HSE06 run on clinopyroxene CaZnGe2O6 (C2/c, no. 15), (001) slab, t_film = 10.5 Å finished: average nearest-neighbor distance = 1.822 Å, film thickness t from the outermost nuclear positions = 9.364 Å, min. internuclear distance = 1.713 Å
HSE06 run on CsRbAgAuSSe (P1, no. 1) finished: average nearest-neighbor distance = 2.727 Å, average distance from Ag to its 4 nearest neighbors = 2.653 Å, average distance from Au to its 4 nearest neighbors = 2.623 Å
PBEsol run on KBr2 (C2/m, no. 12), (010) slab, t_film = 4.9 Å finished: average nearest-neighbor distance = 2.851 Å, film thickness t from the outermost nuclear positions = 3.482 Å, min. internuclear distance = 2.555 Å
r2SCAN run on In2Ga4As3Sb3 (P31m, no. 157), (10-10) slab, t_film = 12.7 Å finished: average nearest-neighbor distance = 2.525 Å, film thickness t from the outermost nuclear positions = 11.35 Å, min. internuclear distance = 2.400 Å
HSE06 run on PdPbF6 (R-3m, no. 166), (11-20) slab, t_film = 3.7 Å finished: average nearest-neighbor distance = 1.987 Å, film thickness t from the outermost nuclear positions = 2.580 Å, min. internuclear distance = 1.907 Å
r2SCAN run on Nb2W2Mo (Fmm2), (110) surface, 7.8 Å film finished: average nearest-neighbor distance = 2.618 Å, film thickness t from the outermost nuclear positions = 6.440 Å, min. internuclear distance = 2.501 Å
r2SCAN run on TaRhCuGa (F-43m), (110) surface, 10.8 Å film finished: average nearest-neighbor distance = 2.553 Å, film thickness t from the outermost nuclear positions = 9.456 Å, min. internuclear distance = 2.471 Å
r2SCAN run on MoRh5Ga4 (P4/mmm, no. 123), (101) slab, t_film = 11.3 Å finished: average nearest-neighbor distance = 2.524 Å, film thickness t from the outermost nuclear positions = 11.09 Å, min. internuclear distance = 2.441 Å
PBEsol run on GdScGe (I4/mmm, no. 139), (001) slab, t_film = 15.5 Å finished: average nearest-neighbor distance = 2.930 Å, film thickness t from the outermost nuclear positions = 13.11 Å, min. internuclear distance = 2.870 Å
HSE06 run on σ-Ni2P2O7, (010) slab, t_film = 9.8 Å (remark: not the ground state) finished: average nearest-neighbor distance = 1.610 Å, film thickness t from the outermost nuclear positions = 9.093 Å, min. internuclear distance = 1.513 Å
PBEsol run on HgPo (P3_121, no. 152), (10-10) slab, t_film = 5.3 Å finished: average nearest-neighbor distance = 2.858 Å, film thickness t from the outermost nuclear positions = 5.173 Å, min. internuclear distance = 2.799 Å
r2SCAN run on Pb2CGe (R3m, no. 160), (11-20) slab, t_film = 4.0 Å finished: average nearest-neighbor distance = 2.338 Å, film thickness t from the outermost nuclear positions = 3.283 Å, min. internuclear distance = 2.197 Å